DFT results

crystal; case; method; remark; largest Co-C bond length inside the adsorbate [Å]; longest intra-adsorbate C-C bond length [Å]; d_C–O of the adsorbed species [Å]
CoCp(CO)2 adsorbed on Si-terminated CoSi2(111) precovered with 3.4 (Cp) per nm²; lateral cell area: 1.49 nm²; rev-vdW-DF2; the search may have missed a lower arrangement of the layer; 2.11; 1.45; 1.16